crystal	space group	functional	energy of formation [eV per atom]
Al2GeO5	No. 141	HSE06	-2.56